{"formula": "Sr₅MgIn₄", "case": "(110) slab, about 9 Å thick, with Ga for the outermost In", "xc": "hybrid DFT (HSE06)", "density of states within about 0.2 eV of the Fermi energy [states/eV per atom]": 0.707}
{"formula": "Nb₈Ru", "sg": "I4/mmm", "case": "(1 0 1) face, 12.3 Å film", "xc": "GAM", "density of states within about 0.2 eV of the Fermi energy [states/eV per atom]": 1.033}
{"formula": "In₄HgTe₃", "sg": "P2/c", "case": "(0 1 0) face, 8.7 Å film", "xc": "DFT-PBEsol", "density of states within about 0.2 eV of the Fermi energy [states/eV per atom]": 0.363}
{"formula": "Ta₂WCo₉", "sg": "P3̄m1", "case": "(0001) face, 12.4 Å film", "xc": "hybrid DFT (HSE06)", "density of states within about 0.2 eV of the Fermi energy [states/eV per atom]": 0.470}
{"formula": "NbNiGe", "sg": "Pnma", "case": "(0 1 0) face, 5.6 Å film", "xc": "DFT (r2SCAN)", "density of states within about 0.2 eV of the Fermi energy [states/eV per atom]": 0.728}
{"formula": "LaNiCuGa", "sg": "R3m", "case": "(11-20) surface, 10.5 Å film", "xc": "HSE12s", "density of states within about 0.2 eV of the Fermi energy [states/eV per atom]": 0.666}
{"formula": "YPd₇Si₂", "sg": "I4/mmm", "xc": "DFT-PBEsol", "density of states within about 0.2 eV of the Fermi energy [states/eV per atom]": 0.292, "modulus of rigidity (Hill average) [GPa]": 56.46, "modulus of elasticity (Hill average) [GPa]": 152.2, "elastic stiffness c11 [GPa]": 237.0, "elastic stiffness c12 [GPa]": 156.4, "elastic stiffness c13 [GPa]": 112.9}
{"formula": "PdAuIn₂", "sg": "Fm3̄m", "xc": "WC", "density of states within about 0.2 eV of the Fermi energy [states/eV per atom]": 0.258, "average vF [10⁵ m/s]": 10.86}
{"formula": "SrNiCuSi", "sg": "P6̄m2", "case": "(112̄0) face, 4.0 Å film", "xc": "DFT (r2SCAN)", "remark": "doubtful", "density of states within about 0.2 eV of the Fermi energy [states/eV per atom]": 0.857}
{"formula": "CoPt₂Ni", "sg": "P4/mmm", "case": "(1 1 0) face, 3.8 Å film", "xc": "DFT (r2SCAN)", "remark": "doubtful: two programs disagree under PBEsol", "density of states within about 0.2 eV of the Fermi energy [states/eV per atom]": 0.957}
{"formula": "Zr2TiIr2In3", "sg": "Amm2", "xc": "MS-B86bl", "density of states within about 0.2 eV of the Fermi energy [states/eV per atom]": 0.352}
{"formula": "chromium diphosphide", "sg": "C2/m", "xc": "DFT-PBEsol", "density of states within about 0.2 eV of the Fermi energy [states/eV per atom]": 0.226}
{"formula": "Sc2HfIr3", "sg": "P4/mmm", "xc": "DFT (LDA)", "density of states within about 0.2 eV of the Fermi energy [states/eV per atom]": 0.389}
{"formula": "LaCo2Zn5", "sg": "Immm", "xc": "r²SCAN+rVV10", "density of states within about 0.2 eV of the Fermi energy [states/eV per atom]": 0.531}
{"formula": "YMn₂Si₂", "sg": "I4/mmm", "case": "(1 0 0) face, 3.8 Å film", "xc": "DFT-PBEsol", "density of states within about 0.2 eV of the Fermi energy [states/eV per atom]": 0.823, "largest on-site spin moment [μ_B]": 2.572}
{"formula": "Ti2SnN", "sg": "P63/mmc", "case": "(11-20) surface, 7.8 Å film", "xc": "DFT-PBEsol", "density of states within about 0.2 eV of the Fermi energy [states/eV per atom]": 0.616}